Simulation summary

Task: estimate the PBEsol result for BeSnS2 (P-4m2) (on the lattice of BeZnS2).
Answer: mean NN distance 2.106 Å and average nearest-neighbor distance at the 4-coordinate Sn site 2.520 Å

Q: What does PBEsol give for diamond (C) (+1.6% biaxial strain in the (001) plane, other dimensions held)?
A: The mean NN distance is 1.554 Å, the shortest C–neighbor distance in the first coordination shell is 1.554 Å and the first-shell C bond distance (max.) is 1.554 Å.